non-crystalline Si3N4 with 4.3 surface NH2 and 4.3 surface NH per square nanometer, reaction N-H* + HfCl4 → N-HfCl3* + HCl at a full inhibitor layer of acetic acid (bound by AcOH + NH2* → C2H3O2* + NH3; 4.3 per nm²), 1.16 nm² supercell, gas pressure 10 Pa; transition-state theory on r²SCAN+rVV10 (remark: not checked against measurements; its edge-sharing tetrahedra may be unusually reactive; one patch of a glass that a learned potential made; the slab has a lower form; with estimated vibrations); log10 of the net rate per site in s⁻¹ at 150 °C, ignoring competing reactions -12.8; log10 of the net rate per site in s⁻¹ at 250 °C, ignoring competing reactions -7.8; log10 of the net rate per site in s⁻¹ at 350 °C, ignoring competing reactions -4.4